Computed values

Q: What does r²SCAN give for MnHg3Se4 (P-43m) (spins antiparallel between neighbouring (001) planes)?
A: The largest single-site spin moment (m_max) is 4.349 μB and the energy referenced to the solution from a ferromagnetic initial guess is -10.59 meV per Mn atom.

Task: estimate the r²SCAN result for BaCrF6 (R-3m) (spins antiparallel between neighbouring (10-10) planes).
Answer: largest single-site spin moment (m_max) 2.003 μB and ΔE vs. ferromagnetic start 25.19 meV per Cr atom

Q: What does BLYP give for B1 AlP?
A: The C44 is 39.49 GPa, the Voigt-Reuss-Hill Poisson ratio ν_VRH is 0.276, the v_L (polycrystal) is 7.002 km/s, the aggregate shear-wave velocity V_S is 3.896 km/s and the Debye characteristic temperature from elastic data is 496.7 K.
When AlP (F-43m) is measured, the Debye temperature is 687 K (300 K).

Task: estimate the r²SCAN result for KFeO3 (Pm-3m).
Answer: volumetric mass density 4.298 g/cc, mean distance to the closest neighbouring atom 2.062 Å, length of lattice vector a 3.808 Å and average distance from the Fe site to its 6 nearest neighbors 1.904 Å

Task: estimate the HSE result for TaAu3 (Fm-3m).
Answer: formation energy 0.05 eV atom⁻¹

Task: estimate the MS-PBEl result for HfCdGa2 (P4/mmm).
Answer: V/N 17.9 Å³/atom

Q: What does v2-sregTM give for LaAgSbF (P4/nmm)?
A: The density of states within about 0.2 eV of the Fermi energy is 0.033 states/eV per atom.

Q: What does PET-OMat-S+D3(BJ) (machine-learned potential) give for Ga6AlAs6Sb (R3m) (+3% biaxial strain in the (11-20) plane)?
A: The V/N is 24.8 Å³/atom.

Q: What does HISS give for Ta2Se3 (P21/m) (-3% biaxial strain in the (001) plane)?
A: The V/N is 19.2 Å³/atom.

Task: estimate the r2SCAN+rVV10 result for SrCa3Cu4 (P3m1).
Answer: V/N 27.1 Å³/atom

Q: What does HSE give for Hf3Sn (P63/mmc)?
A: The calculated E_gap is 0.00 eV.

Q: What does GGA-PBEsol give for TiSn3S4Te4 (C2) ((100) in-plane biaxial strain of +0.75%)?
A: The V/N is 26.9 Å³/atom.